r²SCAN run on trigonal Au-Zn-Ga compound Au2ZnGa2 in P-3m1, No. 164 finished: average Au Bader charge = -0.89 e, average Zn Bader charge = 0.55 e, average Ga Bader charge = 0.62 e
r2SCAN+rVV10 run on rhombohedral Ba8AsP3I4 in R-3m, No. 166 finished: average Ba Bader charge = 1.36 e, average As Bader charge = -1.87 e, average P Bader charge = -1.90 e, average I Bader charge = -0.82 e
r²SCAN run on orthorhombic Zr-Ni-Zn compound Zr3Ni3Zn in Cmcm, No. 63 finished: average Zr Bader charge = 1.40 e, average Ni Bader charge = -1.28 e, average Zn Bader charge = -0.35 e
r²SCAN run on LiHC2O2 in P-1 finished: average Li Bader charge = 0.91 e, average H Bader charge = 0.09 e, average C Bader charge = 0.85 e, average O Bader charge = -1.34 e
r2SCAN+rVV10 run on AlSbSe3 in Cmc21 finished: average Al Bader charge = 2.20 e, average Sb Bader charge = 1.06 e, average Se Bader charge = -1.09 e
r²SCAN run on triclinic Y-Co-Sn compound YCoSn2 in P-1, No. 2 finished: average Y Bader charge = 1.66 e, average Co Bader charge = -0.68 e, average Sn Bader charge = -0.49 e
r²SCAN run on La2RuPd in P4/mmm finished: average La Bader charge = 1.29 e, average Ru Bader charge = -1.39 e, average Pd Bader charge = -1.19 e
r²SCAN run on K4Al2Nb11O20F in I4/mmm finished: average K Bader charge = 0.87 e, average Al Bader charge = 2.56 e, average Nb Bader charge = 1.77 e, average O Bader charge = -1.36 e, average F Bader charge = -0.84 e